crystal, system, theory, remark, energy relative to AbC AccA stacking [meV per unit cell], interlayer spacing between the facing atomic planes [Å]
bilayer of GaSe-type Ga2SSe (Se-Ga-Ga-S from the bottom) on HfS2 in AbC BaaB stacking, "atomic planes listed from the bottom, A/B/C for anions, layers strained to share one in-plane unit cell", optB86b-vdW, not checked against measurements; sensitive to the choice of valence shells, 14.55, 3.182